1. Hf2TiV2S10 in P-3m1, neutral Ti-on-V antisite, 45-atom cell: PBEsol+DMFT max. long-lived d moment (PM state) 0.931 Bohr magnetons, largest instantaneous d-shell moment m_inst 1.931 Bohr magnetons
2. Hf2Ta3NbC6 in P-1: PBEsol+DMFT max. long-lived d moment (PM state) 0.067 Bohr magnetons, largest instantaneous d-shell moment m_inst 1.657 Bohr magnetons
3. tetragonal TiRhCu₂(100) surface in I4/mmm, 3.6 Å film: PBEsol+DMFT max. long-lived d moment (PM state) 0.231 Bohr magnetons, largest instantaneous d-shell moment m_inst 1.624 Bohr magnetons, QP mass enhancement 1.178
4. BeY3CrS7 in P63: PBEsol+DMFT (remark: not the ground state) max. long-lived d moment (PM state) 3.049 Bohr magnetons, largest instantaneous d-shell moment m_inst 3.278 Bohr magnetons